Simulation summary

α-cristobalite SiO<sub>2</sub>(101) surface with 4.9 single silanol groups per nm², C atom (bonded to 3 C and Al; one of 3 alike) of intact adsorbed Al(tBu)3, surface concentration Γ = 0.61 nm⁻² / r²SCAN ΔSCF on r²SCAN+rVV10 geometries (remark: not checked against measurements) / core-level C 1s binding-energy shift (relative to C bonded to 3 C and Al in gaseous Al(tBu)3): -0.81 eV / initial-state part of the C 1s shift (relative to C bonded to 3 C and Al in gaseous Al(tBu)3): -0.33 eV / final-state (screening) part of the C 1s shift (relative to C bonded to 3 C and Al in gaseous Al(tBu)3): -0.48 eV